First-principles data

compound	system	method	remark	tension-positive in-plane stress of the strain-matched bulk in the direction of the 5.10 Å cell edge [GPa]	in-plane normal stress of the equally strained bulk transverse to the 5.10 Å lattice vector (positive in tension) [GPa]	magnitude of the in-plane shear component of the bulk stress tensor at the same strain (x along the 5.10 Å cell vector) [GPa]	longitudinal surface stress along the 5.10 Å edge of the surface cell (negative if compressive) [N/m]	surface stress ⊥ 5.10 Å cell edge (+ tensile, − compressive) [N/m]	abs. shear surface stress (along the 5.10 Å cell axis) [N/m]
wurtzite ZnO (11-20) slab model (space group P63mc, 10 cation layers, no substrate)	-2% in-plane biaxial strain, unpassivated	r2SCAN+rVV10	not checked against measurements	-3.66	-3.00	0.01	-0.36	0.18	0.00